First-principles data

compound  symmetry  case  method  remark  result
La4O4BrClI2  No. 107  -  DFT-HSE06  -  computed energy gap 4.85 eV
CuAuSb  No. 216  -  MS-B86bl  -  V/N 20.2 Å³ per atom
MgZrIrNi  F-43m  -  HISS  -  computed energy gap 0.00 eV
PbSrBa2Te4  No. 10  -  DFT-PBEsol  doubtful  effective mass of electrons 0.39 mₑ
BiVTe  No. 31  -  SevenNet-0 (machine-learned potential)  not the ground state; without LO-TO splitting  top zone-centre optical mode 216 cm⁻¹
Ga6P2As3Sb  No. 115  -  DFT-r2SCAN  -  V/N 22.8 Å³ per atom
PdLaSi  No. 194  -  DFT-HSE06  -  N(E) within ~0.2 eV of EF 0.544 states/eV per atom
Ba2NiAgAs2  P-6m2  -  DFT-r2SCAN  doubtful  Drude plasma energy ħω_p averaged over directions 2.934 eV; Drude ħω_p (c-axis component) 0.197 eV
Al3Rh  No. 223  -  DFT-PBEsol  -  V/N 14.4 Å³ per atom
Zn5Mg2O7  No. 160  -  DFT-r2SCAN  without LO-TO splitting  top zone-centre optical mode 656 cm⁻¹
Cd3SnTe4  I-42m  -  PET-OMat-S (machine-learned potential)  without LO-TO splitting  top zone-centre optical mode 132 cm⁻¹
PtBa2  No. 166  -  DFT-HSE06  -  computed energy gap 0.00 eV
Rh3Al  Pm-3m  on the lattice of Rh3Ga  DFT-r2SCAN  -  computed energy gap 0.00 eV
InGa3Al2Sb6  Cm  -  DFT-PBEsol  -  GH 28.10 GPa; VRH Young's modulus 71.09 GPa; highest phonon frequency at q = 0 for the cell used in the calculation 313.3 cm⁻¹; energy of mixing ΔE_mix (reference states: Ga2AlSb3 and In2AlSb3, both in space group Cm) 5.552 meV atom⁻¹; Poisson's ratio νH in the Hill approximation 0.265; empirically predicted hardness HV 4.243 GPa
Zn2Pd  No. 225  -  DFT (LDA)  -  N(E) within ~0.2 eV of EF 0.311 states/eV per atom; Fermi-surface average of vF 10.79 10⁵ m/s
Be4SiGe  R-3m  -  DFT-PBEsol  -  N(E) within ~0.2 eV of EF 0.130 states/eV per atom; GH 49.05 GPa; VRH Young's modulus 126.4 GPa; c11 180.8 GPa; c12 70.02 GPa; c13 49.69 GPa